Computed values

We ran one-shot HSE06 on r2SCAN+rVV10 orbitals and geometries on an isolated slab with 5 metal-atom layers built from bulk antipolar Pbca HfO$_{2}$ in the (211) orientation (Miller indices referred to a 10.0 × 5.2 × 5.0 Å cell, under +1.5% biaxial strain, clean surfaces) (remark: this method missed its lab check; the k-mesh can miss a band edge) and found that its ionisation energy I from bulk E$_{v}$ (mean of top and bottom faces) is 8.21 eV.
When a homonuclear pair of neutral tin atoms in isolation (collision: head-on, energy: CM frame, electronic state: lowest found) is calculated with scalar-relativistic PBE0 (remark: not checked against measurements), the distance of closest approach at 1 eV is 2.067 angstrom, the distance of closest approach at 3 eV is 1.958 angstrom, the distance of closest approach at 10 eV is 1.748 angstrom, the distance of closest approach at 30 eV is 1.509 angstrom, the distance of closest approach at 100 eV is 1.233 angstrom and the distance of closest approach at 300 eV is 0.991 angstrom.
When (cyclopentadienyl)tris(dimethylamido)hafnium adsorbed on a full inhibitor layer of pivalic acid (bound by tBuCOOH + OH* → C5H9O2* + H2O; 2.8 per nm²), less one molecule per cell, on OH-terminated amorphous SiO$_{2}$ (4.1 OH nm⁻²) (A = 1.45 nm² per cell) is calculated with r2SCAN+rVV10 (remark: not checked against measurements; one patch of a glass that a learned potential made; the slab has a lower form), the molecular adsorption energy (negative if bound) is -1.01 eV.
We ran HISS on the Si$_{Zr}$ defect in monoclinic zirconium oxide (space group P2$_{1}$/c, monoclinic) (net spin moment: 0 μB for charge 0, 1 μB for charge -1, metastable defect configuration for charge -1) (remark: the host also self-traps holes; such values missed their lab check) and found that its full width at half maximum of the emission band at 0 K for hole capture at charge -1 is 0.56 eV.
We ran r2SCAN with half a core hole on an O atom (neighbours Ga at 1.85 Å (which has 4 O), Zn at 1.97 Å (4 O), In at 2.24 Å (6 O), Zn at 2.47 Å (4 O)) in amorphous oxide with a metal composition of In:Ga:Zn = 5:1:3 (defect-free, melt-quenched sample 2, broadened by 1 eV, energy scale aligned to the experimental peak of ZnO) (remark: not checked against measurements; a learned potential made the glass) and found that its O K-edge σ$_{abs}$ at peak 1 of 2 is 0.93 Mb and its O K-edge absorption cross section at the 2nd of 2 peaks is 1.32 Mb.
When the reaction P=O + NH3 → P(NH2)-OH of one molecule with one P=O bond in borophosphosilicate glass with three B and two P to 14 Si (modelled as Si28B6P4O75) (at one 1.45 Å bond picked as typical, with the attacked P bonded to O at 1.45, O at 1.56, O at 1.56 and O at 1.58 Å, and the double bond's O to 1 P) is calculated with r2SCAN+rVV10 (remark: this method missed its lab check on reaction energies; the glass is a bond-switching model), the reaction Gibbs energy at 25 °C and 1 bar partial pressure of each gas is 1.26 eV, the reaction Gibbs energy at 400 °C and 1 bar partial pressure of each gas is 1.91 eV and the reaction Gibbs energy at 900 °C and 1 bar partial pressure of each gas is 2.73 eV.
When ZrO$_{2}$:Al (Pca2₁, 6.25% cation-site substitution, 1.56% of O sites vacant for charge balance) ((001) thin film under 0% epitaxial strain, equal biaxial, one Zr$_{30}$Al$_{2}$O$_{63}$ SQS supercell, single-domain, Cartesian 1 along the longest lattice vector of the polar cell, 3 along +P with fluorite as the zero of polarization) is calculated with DFT (LDA) (remark: not checked against measurements), the effective piezoelectric coefficient d$_{33}$,f of a clamped film along the film normal is -4.15 pm/V.
We ran DFT-r2SCAN on an O atom (bonded to 1 In and 2 Ga; 2.09 Å from the defect) at an O vacancy (charge +2; the missing O was bonded to 2 In and 1 Zn; nearest metals In at 2.2 Å, In at 2.5 Å, Zn at 2.7 Å, Ga at 3.4 Å and Ga at 3.5 Å) in amorphous In-Ga-Zn oxide (In:Ga:Zn = 1:3:2) (remark: not checked against measurements; a learned potential made the glass; includes a lasting rearrangement of the glass; without the cell's charged background, about 0.2 eV higher per unit of positive charge; with the core hole its sign may differ) and found that its initial-state chemical shift of the O 1s binding energy from its mean in the defect-free film is 0.19 eV and its defect-induced initial-state shift in the O 1s binding energy of the same atom is 0.36 eV.
When the v$_{As}$–C$_{As}$ center in zinc-blende aluminium arsenide (space group F$\bar{4}$3m, cubic) (lowest formation energy configuration for each q) is calculated with DD-r2SCAN (remark: not checked against measurements), the lowest eigenvalue of the elastic dipole tensor in charge state 0 (positive for lattice expansion) is -22.9 eV, the intermediate eigenvalue of the elastic dipole tensor in charge state 0 (positive for lattice expansion) is -22.3 eV and the P$_{1}$ in the 0 charge state (elastic dipole principal values ordered P$_{1}$ ≥ P$_{2}$ ≥ P$_{3}$, positive for dilatation of the crystal) is -12.6 eV.
We ran LAK on r2SCAN geometries on SiGe (F-43m) with Tl on 6.25% of the Ge sites (1.5×10²¹ cm⁻³) (ordered alloy, periodic array of neutral dopants, at the undoped r2SCAN lattice, no spin-orbit coupling) (remark: not checked against measurements) and found that its E$_{V}$ − E$_{F}$ (undoped host with the same number of holes in jellium) is 0.440 eV.
When a short-circuited Hf(0001)/wurtzite AlN(0001)/Hf(0001) capacitor (8 cation planes thick, hcp Hf strained to fit the film, single domain) is calculated with PBEsol on r2SCAN+rVV10 geometries (remark: the same calculation in HSE06 missed its lab check; an interface reacted), the electron barrier Φ$_{e}$ at the interface with negative bound polarization charge is 1.94 eV, the Φ$_{n}$ (P pointing toward the interface) is 2.33 eV, the p-type Schottky barrier with polarisation pointing away from the interface is 2.30 eV and the E$_{F}$ − E$_{V}$ at the interface that the polarisation points towards is 1.90 eV.
We ran rev-vdW-DF2//r2SCAN+rVV10 on the reaction O-H* + MoCl5 → O-MoCl4* + HCl at a full inhibitor layer of (dimethylamino)trimethylsilane (bound by SiMe3(NMe2) + H* → SiC3H9* + C2H7N; 2.7 per nm²), less one molecule per cell, on OH-terminated amorphous Al$_{2}$O$_{3}$ (7.2 OH nm⁻²) (A = 1.11 nm² per cell) (remark: not checked against measurements; one patch of a glass that a learned potential made; the slab has a lower form) and found that its transition-state energy relative to the separated reactants is -1.22 eV, its activation barrier from the adsorbed state is 0.00 eV, its shift of the transition-state energy by the inhibitor, inhibited less uninhibited surface, each at its best site is -0.21 eV, its adsorbed-product state energy with respect to the isolated reactants is -1.71 eV and its reaction energy from the separated reactants to the separated products is -1.29 eV.
When BN* on Al/Co-terminated CoAl(110) is calculated with rev-vdW-DF2, the net QTAIM charge on the adsorbate is -1.45 e, the ΔWF on adsorption, 0.91 nm² per adsorbate is 0.07 eV and the top harmonic vibrational frequency of the adsorbed species is 1250 cm^-1.
When the reaction MoCl5 → MoCl4* + Cl* at a full inhibitor layer of acetylacetone (enol) (bound by Hacac → C5H7O2* + ½ H2; 2.4 per nm²) on clean platinum (111) surface (A = 1.67 nm² per cell) is calculated with r2SCAN+rVV10 (remark: a surface atom is drawn up, over an unknown barrier; an unconfirmed saddle; the inhibitors move aside, over an unknown barrier), the transition-state Mo–Cl distance (reacting atoms) is 2.31 angstrom, the transition-state Mo–Pt distance (reacting atoms) is 3.34 angstrom and the transition-state Cl–Pt distance (reacting atoms) is 2.92 angstrom.
We ran DFT (LDA) on wurtzite GaN with Li on 2.08% of the cation sites and Ti on 4.17% of the cation sites (stress-free, one quasi-random Ga45Ti2LiN48 cell) (remark: not checked against measurements) and found that its ε$_{⊥}$(0) relative to c at fixed strain is 10.18 and its ε$_{∥}$(0) for E ∥ c at fixed strain is 11.43.
When the gas-phase reaction Ti(NiPr2)4 → Ti(NiPr2)3 + NiPr2 is calculated with r2SCAN-D4//PBE0-D3(BJ) (remark: not checked against measurements), the BDE at 298 K is 234.5 kJ/mol.
When gaseous GaCl(OH) (name: chloro(hydroxo)gallium) is calculated with ωB97X-D3(BJ), the harmonic frequency ω_1 (of 6 modes, lowest first) is 155 cm^-1, the harmonic frequency ω_2 (of 6 modes, lowest first) is 332 cm^-1, the harmonic frequency ω_3 (of 6 modes, lowest first) is 406 cm^-1, the harmonic frequency ω_4 (of 6 modes, lowest first) is 669 cm^-1, the harmonic frequency ω_5 (of 6 modes, lowest first) is 801 cm^-1 and the harmonic frequency ω_6 (of 6 modes, lowest first) is 3894 cm^-1.
When a surface Si atom (bonded to 4 Ni and Si, and to N of the adsorbate; 0.2 Å above the adsorbate-free surface's top heavy atom) beside intact adsorbed NH2 on clean NiSi(010) surface (indexed in Pnma with b as the shortest axis) (adsorbed at an areal density of 0.89/nm²) is calculated with PBEsol ΔSCF on r2SCAN+rVV10 geometries (remark: its lab check passed, but had no case like this; the thin slab distorts; the surface is metastable, as it has a lower form), the binding energy E$_{b}$ of the silicon 2p3/2 level with respect to the Fermi energy after calibration to one experimental line is 99.79 eV and the XPS chemical shift of Si 2p3/2 from the substrate component is 0.02 eV.
We ran RPBE//rev-vdW-DF2 on the loss of one H atom from adsorbed CH$_{2}$CO to the Ir(111) surface, leaving CHCO* and H* and found that its transition-state energy relative to the adsorbed reactant is 0.26 eV and its energy of the activated complex relative to the reactant in the gas phase is -0.60 eV.
When CH$_{2}$NH$_{2}$* dissociation to CHNH$_{2}$* + H* on Si-terminated RhSi(011), a MnP-type structure indexed with b < a < c is calculated with r2SCAN+rVV10//rev-vdW-DF2 (remark: the same calculation in rev-vdW-DF2 missed its lab check), the transition-state energy relative to the adsorbed reactant is 0.88 eV.
We ran LAK on BaMgSi (space group P4/nmm) (r2SCAN structure) (remark: its Fermi surface is small, so slight doping could change this greatly) and found that its resistivity–mean free path product for transport along a, constant-λ approximation is 151 ×10⁻¹⁶ Ω m², its ρ₀λ product along c (constant mean free path approximation) is 344 ×10⁻¹⁶ Ω m² and its resistivity × mean free path (constant MFP, based on direction-averaged conductivity) is 185 ×10⁻¹⁶ Ω m².
We ran LDA on r2SCAN+rVV10 geometries on Al in place of Ti at the 180° domain wall on (100) in tetragonal BaTiO3 (with a and b clamped to SrTiO3, charge -1, defect at (0.5, 0.5, 0.5) of the non-polar parent's cell, one defect per 65 Å² of wall) (remark: not checked against measurements; uncorrected for its images' field, which can attract the wall) and found that its binding energy of the defect to the domain wall, positive for attraction is 0.011 eV and its absolute energy difference between the two domains is 0.001 eV.
When an In atom (with a share of the trapped electrons; neighbours O at 2.01, 2.18 and 2.21 Å; nearest metal In at 2.77 Å; 2.19 Å from the defect) at an O vacancy (charge 0; the missing O was bonded to 2 In and 1 Zn; nearest metals In at 2.1 Å, In at 2.2 Å, Zn at 2.5 Å, Zn at 2.8 Å and Zn at 3.6 Å) in low-density amorphous InGaZnO$_{4}$ (4.75 g/cm³) is calculated with LAK ΔSCF on r2SCAN geometries (remark: not checked against measurements; a learned potential made the glass), the In 3d core-level shift (CLS) from the mean In binding energy in the pristine film is 0.07 eV.
We ran vdW-DF2 on SiMe2(NMe2)2 adsorbed on bare CoSi2(111), ending in a Si-Co-Si trilayer (molecular adsorption, coverage 0.91 nm⁻²) (remark: not checked against measurements) and found that its adsorption energy, defined as E(adsorbate/surface) − E(surface) − E(free adsorbate) is -0.60 eV.